Calculated properties

When Ba2SrTi3O9 in P-3m1 (uniaxial [11-20] strain of -3%) is calculated with PBE, the mean transverse strain is 0.729 %.